Ge dangling bond backed by Si_2Ge, with added Cl, in the interface region of SiO2 on a strain-relaxed Si0.5Ge0.5(001) substrate, depth in Si0.5Ge0.5 = 0.5 Å, relative to interface 2 by HISS (remark: one site in one model; the site was built around H, so may be tight; a lower structure may be missing; not checked against measurements) => binding energy E_b referenced to an isolated Cl atom, positive for a bound state, with the defect charge unchanged at 0 3.30 eV, E_bind(Cl) (relative to the isolated atom, ε_F at the VBM of Si0.5Ge0.5, positive if exothermic) 3.30 eV, energy released on binding a free Cl atom with the Fermi level in the middle of the Si0.5Ge0.5 band gap 3.15 eV, binding energy with respect to free atomic chlorine for a Fermi level at the Si0.5Ge0.5 conduction-band edge (positive means favourable) 2.56 eV
nitrogen-vacancy–chlorine complex near the interface of SiO2-capped GaN(1-100), depth in GaN = 0.5 Å, relative to interface 1 by r2SCAN meta-GGA (remark: one site in one model; the defect moves or rebonds away from this site; includes a wider rearrangement of the stack; not checked against measurements) => E_bind(Cl) (relative to the isolated atom, ε_F at the VBM of GaN, positive if exothermic) 2.11 eV